## 4H-silicon carbide, vacancy-hydrogen pair (Va_C–H_i), at the k site of C, total magnetic moment 1 μ_B for q = 0 and 0 μ_B for q = -1
r2SCAN + one-dimensional multiphonon theory with HSE06 coupling results
remark: such values missed their lab check badly, and real capture can be far faster
direct multiphonon electron capture cross-section at 300 K, charge state 0: 2.5e-15 cm²

## wurtzite aluminum nitride, silicon-vacancy pair (Si_Al–Va_N), total spin moment of 1 μB in the +1 charge state and 0 μB in the 0 charge state
DD-r2SCAN + one-dimensional multiphonon theory with HSE06 coupling results
remark: other routes probably dominate; depends on where the coupling is taken; such values missed their lab check badly, and real capture can be far faster
direct multiphonon electron capture cross-section at 300 K, charge state +1: 1.1e-20 cm²

## beta-Si3N4 (P63/m), Al on Si's site next to C on Si's site, net spin 1 μB at charge 0 and 0 μB at charge -1, in a metastable form at charge 0
HISS + one-dimensional multiphonon theory with HSE06 coupling results
remark: from an extrapolated curve; near or past the s-wave limit, so it only shows fast capture; such values missed their lab check badly, and real capture can be far faster
direct non-radiative multiphonon capture cross-section for holes at 300 K, defect initially in charge state -1: 1.2e-13 cm²

## CuAu-I ordered In0.5Ga0.5As (P-4m2), palladium-on-gallium substitution (Pd_Ga), total spin moment of 1 μB in the 0 charge state and 0 μB in the -1 charge state
HISS + one-dimensional multiphonon theory with HSE06 coupling results
remark: from an extrapolated curve; such values missed their lab check badly, and real capture can be far faster
direct non-radiative multiphonon capture cross-section for holes at 300 K, defect initially in charge state -1: 1.3e-14 cm²

## c-indium oxide, ruthenium-on-indium substitution (Ru_In), on In bonded to 6 O at 2.18 Å on average, magnetization 3 μB per cell at charge +2 and 2 μB per cell at charge +1
r2SCAN + one-dimensional multiphonon theory with HSE06 coupling results
remark: from an extrapolated curve; other routes probably dominate; depends on where the coupling is taken; such values missed their lab check badly, and real capture can be far faster
direct multiphonon electron capture cross-section at 300 K, charge state +2: 1.9e-14 cm²

## 2H-WSe2 (P63/mmc), Re on W's site, net spin 0 μB at charge +1 and 1 μB at charge 0
DD-r2SCAN + one-dimensional multiphonon theory with HSE06 coupling results
remark: from an extrapolated curve; near or past the s-wave limit, so it only shows fast capture; such values missed their lab check badly, and real capture can be far faster
direct multiphonon electron capture cross-section at 300 K, charge state +1: 3.8e-14 cm²

## α-alumina, tungsten-on-aluminum substitution (W_Al), total spin moment of 3 μB in the 0 charge state and 2 μB in the -1 charge state
HSE06 + one-dimensional multiphonon theory results
remark: a lower electronic state was found; a lower state was found; other routes probably dominate; such values missed their lab check badly, and real capture can be far faster
direct multiphonon electron capture cross-section at 300 K, charge state 0: 2.7e-17 cm²
direct multiphonon electron capture cross-section at 150 K, charge state 0: 4.1e-17 cm²
direct multiphonon electron capture cross-section at 450 K, charge state 0: 2.1e-17 cm²
electron capture coefficient C_n at 300 K by direct multiphonon capture, initial charge state 0: 5.1e-10 cm³/s
thermal activation energy of σ_n near 300 K, electron capture at q = 0: -0.02 eV

## HfZrO4 (Pc), vacancy of O next to a vacancy of Zr, on the O site with 1 Hf + 2 Zr neighbours at a mean 2.11 Å, net spin 1 μB at charge +1 and 0 μB at charge 0, in a metastable form at charge +1
HISS + one-dimensional multiphonon theory with HSE06 coupling results
remark: the host also self-traps holes; from an extrapolated curve; other routes probably dominate; such values missed their lab check badly, and real capture can be far faster
direct non-radiative multiphonon capture cross-section for holes at 300 K, defect initially in charge state 0: 8.4e-18 cm²

## ZB gallium arsenide, molybdenum interstitial (Mo_i), total spin moment of 1 μB in the +1 charge state and 0 μB in the 0 charge state
r2SCAN + one-dimensional multiphonon theory with HSE06 coupling results
remark: other routes probably dominate; such values missed their lab check badly, and real capture can be far faster
direct multiphonon electron capture cross-section at 300 K, charge state +1: 1.3e-15 cm²

## monoclinic hafnium oxide (P2_1/c), aluminum-vacancy pair (Al_Hf–Va_O), on O bonded to 3 Hf at 2.08 Å on average, magnetization 0 μB per cell at charge +1 and 1 μB per cell at charge 0
DD-r2SCAN + one-dimensional multiphonon theory with HSE06 coupling results
remark: such values missed their lab check badly, and real capture can be far faster
direct multiphonon electron capture cross-section at 300 K, charge state +1: 2.8e-15 cm²

## β-gallium oxide (C2/m), bromine-on-oxygen substitution (Br_O), on O bonded to 3 Ga at 1.91 Å on average, magnetization 0 μB per cell at charge +3 and 1 μB per cell at charge +2
HSE06 + one-dimensional multiphonon theory results
remark: one charge is never the lowest (negative U); from an extrapolated curve; other routes probably dominate; such values missed their lab check badly, and real capture can be far faster
direct multiphonon electron capture cross-section at 300 K, charge state +3: 4.7e-15 cm²
direct multiphonon electron capture cross-section at 150 K, charge state +3: 4e-15 cm²
direct multiphonon electron capture cross-section at 450 K, charge state +3: 6.6e-15 cm²
electron capture coefficient C_n at 300 K by direct multiphonon capture, initial charge state +3: 1.1e-07 cm³/s
thermal activation energy of σ_n near 300 K, electron capture at q = +3: 0.02 eV

## cassiterite (tin dioxide), vanadium-on-tin substitution, total spin moment of 1 μB in the 0 charge state and 2 μB in the -1 charge state
DD-r2SCAN + one-dimensional multiphonon theory with HSE06 coupling results
remark: other routes probably dominate; such values missed their lab check badly, and real capture can be far faster
direct multiphonon electron capture cross-section at 300 K, charge state 0: 8e-22 cm²

## wurtzite GaN (P63mc), P on N's site next to a vacancy of N, net spin 0 μB at charge +3 and 1 μB at charge +2
HISS + one-dimensional multiphonon theory with HSE06 coupling results
remark: one charge is never the lowest (negative U); the repulsion is overstated; such values missed their lab check badly, and real capture can be far faster
direct non-radiative multiphonon capture cross-section for holes at 300 K, defect initially in charge state +2: 1.6e-19 cm²

## c-silicon, tellurium-carbon pair (Te_Si–C_i), total spin moment of 1 μB in the +1 charge state and 0 μB in the 0 charge state
HSE06 + one-dimensional multiphonon theory results
remark: other routes probably dominate; such values missed their lab check badly, and real capture can be far faster
direct multiphonon electron capture cross-section at 300 K, charge state +1: 1.8e-20 cm²
direct multiphonon electron capture cross-section at 150 K, charge state +1: 1.1e-21 cm²
direct multiphonon electron capture cross-section at 450 K, charge state +1: 1.8e-19 cm²
electron capture coefficient C_n at 300 K by direct multiphonon capture, initial charge state +1: 3.8e-13 cm³/s
thermal activation energy of σ_n near 300 K, electron capture at q = +1: 0.14 eV

## B4 zinc oxide, tin-hydrogen pair (Sn_Zn–H_i), total magnetic moment 0 μB for q = +3 and 1 μB for q = +2, metastable configuration at q = +3
HISS + one-dimensional multiphonon theory with HSE06 coupling results
remark: one charge is never the lowest (negative U); the pair isn't bound at some charges; one vibration describes it poorly; from an extrapolated curve; near or past the s-wave limit, so it only shows fast capture; such values missed their lab check badly, and real capture can be far faster
direct multiphonon electron capture cross-section at 300 K, charge state +3: 1.2e-11 cm²

## anatase titanium dioxide, manganese-on-titanium substitution (Mn_Ti), total spin moment of 2 μB in the +1 charge state and 3 μB in the 0 charge state
HISS + one-dimensional multiphonon theory with HSE06 coupling results
remark: the same atoms are lower as another defect; the spin is unsure; may be a broken-symmetry spin state; other routes probably dominate; such values missed their lab check badly, and real capture can be far faster
direct multiphonon electron capture cross-section at 300 K, charge state +1: 1.9e-21 cm²

## tetragonal strontium titanate (I4/mcm), tungsten-on-titanium substitution (W_Ti), total spin moment of 0 μB in the +2 charge state and 1 μB in the +1 charge state
DD-r2SCAN + one-dimensional multiphonon theory with HSE06 coupling results
remark: depends on the cell's size; may include a distortion of the host itself; from an extrapolated curve; other routes probably dominate; near or past the s-wave limit, so it only shows fast capture; such values missed their lab check badly, and real capture can be far faster
direct multiphonon electron capture cross-section at 300 K, charge state +2: 7.3e-14 cm²

## rock salt magnesium oxide, sodium-on-magnesium substitution (Na_Mg), total spin moment of 1 μB in the 0 charge state and 0 μB in the -1 charge state
DD-r2SCAN + one-dimensional multiphonon theory with HSE06 coupling results
remark: from an extrapolated curve; near or past the s-wave limit, so it only shows fast capture; such values missed their lab check badly, and real capture can be far faster
direct non-radiative multiphonon capture cross-section for holes at 300 K, defect initially in charge state -1: 1.6e-12 cm²

## monoclinic zirconia, nitrogen-on-oxygen substitution (N_O), O site, CN = 4 (Zr), d_avg = 2.21 Å, M = 1 μB (q = 0), 0 μB (q = -1), metastable at q = 0
r2SCAN + one-dimensional multiphonon theory with HSE06 coupling results
remark: one charge is never the lowest (negative U); the host also self-traps holes; from an extrapolated curve; other routes probably dominate; such values missed their lab check badly, and real capture can be far faster
direct non-radiative multiphonon capture cross-section for holes at 300 K, defect initially in charge state -1: 1.7e-15 cm²

## cubic cadmium telluride, ruthenium-on-cadmium substitution (Ru_Cd), total spin moment of 0 μB in the +2 charge state and 1 μB in the +1 charge state
r2SCAN + one-dimensional multiphonon theory with HSE06 coupling results
remark: such values missed their lab check badly, and real capture can be far faster
direct non-radiative multiphonon capture cross-section for holes at 300 K, defect initially in charge state +1: 4e-16 cm²

## zinc blende gallium antimonide, antimony antisite on the gallium site (Sb_Ga), total spin moment of 0 μB in the +2 charge state and 1 μB in the +1 charge state
HSE06 + one-dimensional multiphonon theory results
remark: from an extrapolated curve; other routes probably dominate; such values missed their lab check badly, and real capture can be far faster
direct multiphonon electron capture cross-section at 300 K, charge state +2: 4.9e-18 cm²
direct multiphonon electron capture cross-section at 150 K, charge state +2: 7.8e-20 cm²
direct multiphonon electron capture cross-section at 450 K, charge state +2: 5.2e-17 cm²
electron capture coefficient C_n at 300 K by direct multiphonon capture, initial charge state +2: 3.1e-10 cm³/s
thermal activation energy of σ_n near 300 K, electron capture at q = +2: 0.16 eV

## sinoite (disilicon dinitride oxide), boron-on-silicon substitution (B_Si), total spin moment of 2 μB in the +1 charge state and 1 μB in the 0 charge state
HISS + one-dimensional multiphonon theory with HSE06 coupling results
remark: such values missed their lab check badly, and real capture can be far faster
direct non-radiative multiphonon capture cross-section for holes at 300 K, defect initially in charge state 0: 2.4e-15 cm²

## hexagonal germanium dioxide, yttrium-on-germanium substitution (Y_Ge), total spin moment of 1 μB in the 0 charge state and 0 μB in the -1 charge state
r2SCAN + one-dimensional multiphonon theory with HSE06 coupling results
remark: the same atoms are lower as another defect; one vibration describes it poorly; from an extrapolated curve; other routes probably dominate; near or past the s-wave limit, so it only shows fast capture; such values missed their lab check badly, and real capture can be far faster
direct non-radiative multiphonon capture cross-section for holes at 300 K, defect initially in charge state -1: 7.8e-14 cm²

## cubic carbon (Fd-3m), substitutional indium impurity (In_C), total spin moment of 2 μB in the +1 charge state and 1 μB in the 0 charge state
HSE06 + one-dimensional multiphonon theory results
remark: from an extrapolated curve; other routes probably dominate; such values missed their lab check badly, and real capture can be far faster
direct non-radiative multiphonon capture cross-section for holes at 300 K, defect initially in charge state 0: 2.3e-17 cm²
direct non-radiative multiphonon capture cross-section for holes at 150 K, defect initially in charge state 0: 2.5e-17 cm²
direct non-radiative multiphonon capture cross-section for holes at 450 K, defect initially in charge state 0: 3e-17 cm²
nonradiative hole capture coefficient at 300 K, direct multiphonon emission, for a centre initially in charge state 0: 3.5e-10 cm³/s
thermal activation energy of σ_p near 300 K, hole capture by the defect in charge state 0: 0.01 eV

## monoclinic IGZO (P2/m), lithium-tin pair (Li_Zn–Sn_In), cation-ordered structure, In site coordinated by 6 O, average distance 2.19 Å, total magnetic moment 1 μB for q = +1 and 0 μB for q = 0, metastable configuration for q = +1
HSE06 + one-dimensional multiphonon theory results
remark: the pair isn't bound at some charges; the carrier changes its orbital on the way; from an extrapolated curve; such values missed their lab check badly, and real capture can be far faster
direct non-radiative multiphonon capture cross-section for holes at 300 K, defect initially in charge state 0: 1.2e-16 cm²
direct non-radiative multiphonon capture cross-section for holes at 150 K, defect initially in charge state 0: 1.4e-17 cm²
direct non-radiative multiphonon capture cross-section for holes at 450 K, defect initially in charge state 0: 3.4e-16 cm²
nonradiative hole capture coefficient at 300 K, direct multiphonon emission, for a centre initially in charge state 0: 9.9e-10 cm³/s
thermal activation energy of σ_p near 300 K, hole capture by the defect in charge state 0: 0.08 eV

## alpha-quartz silica (P3_221), carbon-lithium pair (C_O–Li_i), total magnetic moment 1 μB for q = +2 and 2 μB for q = +1, metastable configuration at q = +1
HSE06 + one-dimensional multiphonon theory results
remark: one charge is never the lowest (negative U); the pair isn't bound at some charges; one vibration describes it poorly; from an extrapolated curve; near or past the s-wave limit, so it only shows fast capture; such values missed their lab check badly, and real capture can be far faster
direct multiphonon electron capture cross-section at 300 K, charge state +2: 1.6e-13 cm²
direct multiphonon electron capture cross-section at 150 K, charge state +2: 2.4e-13 cm²
direct multiphonon electron capture cross-section at 450 K, charge state +2: 1.4e-13 cm²
electron capture coefficient C_n at 300 K by direct multiphonon capture, initial charge state +2: 2.7e-06 cm³/s
thermal activation energy of σ_n near 300 K, electron capture at q = +2: -0.01 eV

## germanium-I, sulfur-tin pair (S_Ge–Sn_Ge), total spin moment of 1 μB in the +1 charge state and 0 μB in the 0 charge state
HISS + one-dimensional multiphonon theory with HSE06 coupling results
remark: it has rearranged away from the named sites; one vibration describes it poorly; such values missed their lab check badly, and real capture can be far faster
direct non-radiative multiphonon capture cross-section for holes at 300 K, defect initially in charge state 0: 3.8e-14 cm²

## zircon-type ZrSiO4, vacant zirconium site (Va_Zr), total spin moment of 1 μB in the +1 charge state and 0 μB in the 0 charge state
HSE06 + one-dimensional multiphonon theory results
remark: the carrier changes its orbital on the way; from an extrapolated curve; near or past the s-wave limit, so it only shows fast capture; such values missed their lab check badly, and real capture can be far faster
direct non-radiative multiphonon capture cross-section for holes at 300 K, defect initially in charge state 0: 3.2e-14 cm²
direct non-radiative multiphonon capture cross-section for holes at 150 K, defect initially in charge state 0: 4.8e-14 cm²
direct non-radiative multiphonon capture cross-section for holes at 450 K, defect initially in charge state 0: 2.4e-14 cm²
nonradiative hole capture coefficient at 300 K, direct multiphonon emission, for a centre initially in charge state 0: 1.9e-07 cm³/s
thermal activation energy of σ_p near 300 K, hole capture by the defect in charge state 0: -0.02 eV

## zinc-blende GaP (F-43m), Hf on Ga's site, net spin 1 μB at charge 0 and 2 μB at charge -1
DD-r2SCAN + one-dimensional multiphonon theory with HSE06 coupling results
remark: such values missed their lab check badly, and real capture can be far faster
direct multiphonon electron capture cross-section at 300 K, charge state 0: 1.6e-16 cm²

## cubic Y2O3 (Ia-3), Cl on O's site, net spin 1 μB at charge 0 and 2 μB at charge -1
DD-r2SCAN + one-dimensional multiphonon theory with HSE06 coupling results
remark: from an extrapolated curve; such values missed their lab check badly, and real capture can be far faster
direct multiphonon electron capture cross-section at 300 K, charge state 0: 2.4e-14 cm²

## zinc blende indium phosphide, bismuth-on-indium substitution (Bi_In), total spin moment of 1 μB in the +1 charge state and 0 μB in the 0 charge state
HISS + one-dimensional multiphonon theory with HSE06 coupling results
remark: other routes probably dominate; such values missed their lab check badly, and real capture can be far faster
direct multiphonon electron capture cross-section at 300 K, charge state +1: 5.2e-19 cm²

## bixbyite scandium oxide, magnesium-on-scandium substitution (Mg_Sc), Sc site, CN = 6 (O), d_avg = 2.12 Å, M = 1 μB (q = 0), 0 μB (q = -1), metastable at q = -1
HISS + one-dimensional multiphonon theory with HSE06 coupling results
remark: the same atoms are lower as another defect; the carrier changes its orbital on the way; from an extrapolated curve; near or past the s-wave limit, so it only shows fast capture; such values missed their lab check badly, and real capture can be far faster
direct non-radiative multiphonon capture cross-section for holes at 300 K, defect initially in charge state -1: 2.3e-13 cm²